Ta4CoSi in I422, neutral Ta vacancy, 24-atom cell
functional: r2SCAN+SOC
density of states within about 0.4 eV of the Fermi level: 0.799 states/eV per atom

LaZrGe in I4/mmm, neutral V_Zr, 30-atom cell
functional: HISS
density of states within about 0.4 eV of the Fermi level: 0.922 states/eV per atom

TaW3S2Se6 in P3m1, N substituting for S (site 2 of 2), 1 in 6
functional: r2SCAN+D3(BJ)
density of states within about 0.4 eV of the Fermi level: 0.240 states/eV per atom

Ru5Ni3 in P3m1, Cu_Ru (site 2 of 5), 20% Cu
functional: hybrid DFT (HSE06)
remark: doubtful: the cell isn't fully relaxed
density of states within about 0.4 eV of the Fermi level: 0.499 states/eV per atom
spin polarisation near the Fermi level: -18.31 %
net spin moment of the cell: 4.369 μB
largest spin moment on one atom: 1.284 μB

ZrCu4Al8 in C2/m, Cd_Al (12-fold site), 1 in 16
functional: hybrid DFT (HSE06)
density of states within about 0.4 eV of the Fermi level: 0.263 states/eV per atom

MgRh2Bi4 in R-3m, Pb_Mg, 1 in 4
functional: DFT (r2SCAN)
density of states within about 0.4 eV of the Fermi level: 0.473 states/eV per atom

Sn4Bi2P in R-3m, neutral V_Sn (3-fold site), 28-atom cell
functional: OFR2
density of states within about 0.4 eV of the Fermi level: 0.489 states/eV per atom

Co3PtCu4 in P2/m
functional: DFT (r2SCAN)
density of states within about 0.4 eV of the Fermi level: 0.655 states/eV per atom
spin polarisation near the Fermi level: -56.52 %
largest spin moment on one atom: 2.011 μB

Ti6Al7 in R-3m, neutral V_Al (6-fold site), 52-atom cell
functional: HSE12s
density of states within about 0.4 eV of the Fermi level: 0.505 states/eV per atom

AuGa2Se4 in P-42m
functional: SG4
density of states within about 0.4 eV of the Fermi level: 0.449 states/eV per atom

In4NAs3 in Amm2, neutral V_In (next to 2 N), 32-atom cell
functional: DFT (PBEsol)
density of states within about 0.4 eV of the Fermi level: 0.355 states/eV per atom

Ca2Cu8SbAs3 in Amm2
functional: DFT (PBEsol)
density of states within about 0.4 eV of the Fermi level: 0.247 states/eV per atom
energy of mixing from CaCu4Sb2 and CaCu4As2 in the P42/mnm structure: 8.407 meV/atom